Calculated properties

formula; symmetry; case; functional; density of states within about 0.4 eV of the Fermi energy [states/eV per atom]; total energy per atom referenced to zero strain [meV per atom]; mean in-plane normal stress in the tension-positive convention [GPa]
orthorhombic TaWMo₂Se₈; Pmm2; (010) in-plane biaxial strain of +2.25%, no out-of-plane cell relaxation; r²SCAN+D3(BJ); 0.223; 14.03; 4.725